DFT results

* La2RhSi3 in P6/mmm, no. 191, after r2SCAN structural relaxation: r2SCAN + Boltzmann transport with a constant relaxation time (remark: this method missed its lab check on Hall coefficients for a constant mean free path) low-field ordinary Hall constant at 295 K for a field applied along the a direction (positive if hole-like) -1.49 ×10⁻¹⁰ m³/C, 295 K low-field ordinary Hall coefficient (B along c, electrons negative, holes positive) 32.5 ×10⁻¹⁰ m³/C, directionally averaged low-field Hall coefficient R0 at T = 295 K 9.83 ×10⁻¹⁰ m³/C
* gas-phase dissociation Zr(MeCp)(OMe)⁻ → Zr(OMe)⁻ + MeCp: ωB97M-V//ωB97X-D3(BJ) (remark: not checked against measurements; a ground state's spin is unsure) D(0 K) 4.42 eV
* one Pb atom on a freestanding ML h-BN membrane with a tetra-vacancy (N site and its three nearest-neighbour sites empty), at the relaxed adatom position: r2SCAN+rVV10 (remark: this method missed its lab check) atom–sheet distance, measured from the sheet's mid-plane 1.14 Å
* ScRhSi2 in Pnma, no. 62, r2SCAN-relaxed structure, b < a < c: DFT-PBEsol specific Sharvin conductance, (111) plane 0.247 ×10¹⁵ S/m²
* aqueous conversion of [In(CH2N5)(CH3N5)(OH)(H2O)3]⁺ (octahedral, singlet, ligand bound by 2 ring N, protonated at ring N) to [In(CH3N5)2(OH)2(H2O)2]⁺ (octahedral, singlet, ligand bound by 2 ring N, protonated at ring N ×2), balanced by liquid water; ligand, in any protonation state: 5-aminotetrazolate: LC-ωPBE-D3(BJ)/SMD//B3LYP-D4 with no outer waters (remark: not checked against measurements) standard Gibbs energy change at 25 °C -5.7 kJ mol⁻¹
* amorphous In-Zn oxide (In:Zn = 1:1), Zn atom (bonded to 4 O and 1 H; to 4 O without the defect; 1.91 Å from the defect) at an O vacancy holding two H (charge 0; as two H on metals; the missing O was bonded to 2 In and 1 Zn; nearest metals Zn at 1.9 Å, In at 2.0 Å, In at 2.1 Å, In at 3.1 Å and In at 3.4 Å): DFT-r2SCAN (remark: such values missed their lab check; a learned potential made the glass; includes a lasting rearrangement of the glass) ⁶⁷Zn quadrupole coupling constant (C_Q) -14.2 MHz, EFG asymmetry parameter η 0.49
* subsurface interstitial B in stepped Mo(321), B: 1.8 at./nm², strongest-binding site ≤ 2.15 Å deep: rev-vdW-DF2 ν_min(B) (lowest of 3 modes, fixed host) 578 1/cm, ν_mid(B) (middle of 3 modes, fixed host) 582 1/cm, B vibrational frequency (highest of three modes, frozen lattice) 797 1/cm
* missing O atom near the interface of amorphous HfO2 with amorphous SiO2, 1.5 Å into the amorphous SiO2 from interface 1, total charge +1, reaction: H in the O vacancy → the vacancy + H on a nearby anion: DFT-r2SCAN (remark: one path at one site in one model; not checked against measurements) energy of the final state relative to the initial state 2.10 eV
* AlCl-covered Al/Ni-terminated NiAl(110), in-plane cell area 0.94 nm²: rev-vdW-DF2 (remark: lies above a mixture of thinner and denser layers in rev-vdW-DF2) work function Φ at 3.2 nm⁻² 5.57 eV, layer-averaged Bader charge of the adsorbates at a surface density of 3.2 nm⁻² 0.75 e, work function Φ at 4.3 nm⁻² 5.69 eV, layer-averaged Bader charge of the adsorbates at a surface density of 4.3 nm⁻² 0.79 e, work function Φ at 5.3 nm⁻² 4.72 eV, layer-averaged Bader charge of the adsorbates at a surface density of 5.3 nm⁻² 0.82 e
* Al adatom on Al/Nb-terminated D022 Al3Nb(112), surface reconstruction not considered: DFT-r2SCAN (remark: this method missed its lab check on pure metals' adatoms; uses lower magnetic states in which it wasn't relaxed) migration barrier along [11-1] 0.21 eV, Ea of diffusion ∥ [11-1], formation energy included, stoichiometric crystal at 300 °C 1.03 eV, migration energy barrier transverse to [11-1] 0.36 eV, Ea of diffusion ⊥ [11-1], formation energy included, stoichiometric crystal at 300 °C 1.18 eV
* MoF2(ads) on hex. MoSi2(10-11) (Si-term.): rev-vdW-DF2 adsorbate net charge from Bader charge analysis -0.57 e, work-function difference between the surface with and without the adsorbate, one adsorbate per 1.07 nm² 0.40 eV, highest unscaled harmonic adsorbate frequency ω_max 612 1/cm
* non-resonant production of the Ba⁺/Br⁻ ion pair by electron impact on gaseous BaBr: CCSD(T)//ωB97X-D3(BJ) (remark: not checked against measurements) minimum energy thermochemically required for the reaction at 0 K 5.85 eV
* single Cu adatom on a pseudomorphic Cu monolayer on Ir(111): transition-state theory on r2SCAN+rVV10 (remark: not checked against measurements; the added element's arrangement is assumed; only a scale, as the barrier is under 3 kT) hopping rate per path in the easiest direction at 250 °C 2.2e+11 s⁻¹, hopping rate per path in the easiest direction at 400 °C 3.8e+11 s⁻¹
* InGaZnO4 (IGZO) in P2/m, no. 10, complex formed by a vacancy on the Zn sublattice and a W-on-In substitution, Ga and Zn ordered in rows, charge +2, spin 1/2, on the In site with 6 O at a mean 2.19 Å, about C1 symmetry, nucleus: W with 7 O at 1.80 to 2.38 Å, part of the defect, 4.26 Å from the atom with the most spin: DFT-HSE06 (remark: not fully relaxed) N↑ − N↓ in the atom's Voronoi cell 0.000 electrons
* the aqueous cleavage of the Ti-O bond of Ti(OH)3-OTi(OH)3 (a cluster model of TiO2) by OH⁻, 3 further explicit waters, etchant at 1 mol/L, hydrolysis: ωB97M-V/SMD//B3LYP-D4 (remark: this method missed its lab check; the metal has fewer neighbors than in many solids, so may react far more easily than its film; the metal may hold too few waters; ωB97M-V's barriers on metals are below measured ones; forms with a further bridge, which can be much lower, were left out) effective activation Gibbs energy at 25 °C (maximum rise above the lowest preceding minimum, reactants included) 36.2 kJ mol⁻¹, decadic logarithm of the Eyring–Polanyi rate per bond in s⁻¹ at 25 °C with etchant at 1 mol dm⁻³ 6.5
* dissociation of adsorbed CH3CH2CH3 into CH3CH2CH2* and H* on Si-terminated t-WSi2(112) (tetragonal): harmonic transition-state theory on optB88-vdW//rev-vdW-DF2 (remark: the same calculation in rev-vdW-DF2 missed its lab check on barriers) log10 kf(200 °C) in s⁻¹ -3.2, log10 kf(300 °C) in s⁻¹ -0.6, log10 kf(400 °C) in s⁻¹ 1.2, base-10 logarithm of the per-site reverse rate constant in s⁻¹ at 300 °C and unit coverages -7.2, log₁₀ of the surface reaction probability per collision from the gas phase at 300 °C -12.4